A recoiling O atom in Si2N2O (sinoite structure, axes c < b < a, bonded to 2 Si, 200-atom cell at 0 K, kicked about 3° off [100], 18° from pointing at a bonded neighbour, on a line that passes 0.5 Å from the Si atom 1.6 Å ahead) was studied in r²SCAN molecular dynamics (remark: this method missed its lab check in oxides; from the kinematics of one head-on collision with a free atom), where its minimum incident Xe ion energy to transfer the threshold displacement energy (any surviving defect) equals 88.3 eV and its minimum incident electron energy to transfer the threshold displacement energy (any surviving defect) equals 207 keV.
A PKA on the Al sublattice of AlF3 (aluminium fluoride) (α-AlF3, coordination 6 (F), 176-atom cell at 0 K, knock-on direction ≈3° from [0001] and 52° from the nearest bonded neighbour, miss distance 1.4 Å to the F atom 1.1 Å ahead) was studied in r²SCAN molecular dynamics (remark: not checked against measurements; from the kinematics of one head-on collision with a free atom), where its minimum incident Xe ion energy to transfer the threshold displacement energy (any surviving defect) equals 15.4 eV and its minimum incident electron energy to transfer the threshold displacement energy (any surviving defect) equals 97.5 keV.